Calculations on Co3NiPt2 in P3m1 with OFR2 yield a net magnetic moment μ of 1.11 μ_B/atom.